In4GaAlP6 (Pm), As substituting for P (next to 2 Ga and 2 In), 1 in 12 by DFT-PBE => lattice parameter a 7.137 Å, unit-cell parameter b 4.115 Å, lattice parameter c 10.08 Å, ⟨dNN⟩ (dopant site, 4-fold coordination) 2.576 Å, relative change in mean atomic volume 0.968 %
monoclinic Al4As3Ga2NP2 (Cm, No. 8) by DFT (r2SCAN) => nearest-neighbor distance averaged over Ga atoms 2.270 Å, nearest-neighbor distance averaged over Al atoms 2.124 Å
hexagonal Ag6As5Ca6P (P-6, No. 174) by PET-OMat-S (machine-learned potential) => K0 60 GPa
3C-SiC (F-43m), (110) surface, 6.2 Å film, hydrogen-capped by hybrid DFT (HSE06) => calculated smallest direct gap 3.448 eV; vs measured: bulk SiC (3C, F-43m): smallest direct gap = 5.8 eV (X5v-X1c critical point transition, assigned with band calculation, reflectivity)
(111)-oriented gamma′-Co3Nb surface, film 6.2 angstroms in thickness by DFT-PBEsol => surface energy γ 3.03 J/m²
WMoSe4 (Pmma), sheet, 1 layer by PBE+D3(BJ) => energy of cleavage 0.57 J/m²
monoclinic Mg2Na2PSb (Cm, No. 8) by DFT (r2SCAN) => ρ 2.408 g/cm^3, average distance from each atom to its closest neighbor 2.716 Å, lattice parameter a 20.73 Å, unit-cell parameter b 4.517 Å, lattice parameter c 7.828 Å, conventional unit cell angle β 111.5 °
monoclinic AlGaIn2N4 (Pm, No. 6) by GFN1-xTB (tight binding) => V/N 14.7 Å³/atom
ScInN2 (Amm2), neutral In vacancy (site 3 of 3), 24-atom cell by SCAN (remark: doubtful: the moment doesn't fit the electron count, so bands are partly filled on this k-mesh) => cell spin magnetic moment 2.844 Bohr magnetons, maximum local spin moment 0.356 Bohr magnetons
rhombohedral titanium monocarbide (TiC) (R-3m, No. 166), biaxially strained by +3% in the (111) plane by DFT-PBEsol => N(E) within ~0.4 eV of EF 0.160 states/eV per atom
monoclinic Al2CdHg3Pd2 (Pm, No. 6) by DFT-PBEsol => N(E) within ~0.4 eV of EF 0.335 states/eV per atom, ΔH_mix relative to PdCd2Al (Pm) and PdHg2Al (Pm) -12.50 meV/atom
monoclinic PdPt3Si4 (Pm, No. 6), Fe_{Pt} defect (site 2 of 3), on 1 of 12 sublattice sites by DFT (r2SCAN) (remark: doubtful: it includes the strain energy of another functional's geometry) => substitution energy 0.66 eV